Calculated properties

With r2SCAN+rVV10, we obtain for Cu$_3$AlGa$_2$S$_6$ in C2/m (remark: doubtful: it includes the strain energy of another functional's geometry) a mixing enthalpy with respect to R$\bar{3}$m CuGaS$_2$ and R$\bar{3}$m CuAlS$_2$ of 1.359 meV per atom. With r²SCAN, we obtain for molybdenum trioxide in P6$_3$ ((10$\bar{1}$0) in-plane biaxial strain of -1.2%) a frequency of the lowest Γ-point optical mode (negative values denote imaginary frequencies) of 158.6 1/cm, an average electronic part of the relative permittivity of 5.784 and a mean long-wavelength refractive index of 2.405. When unstrained MoO3 (Pnma) is measured, the electronic permittivity is 5 (300 K, average over directions) and the refractive index is 2.3.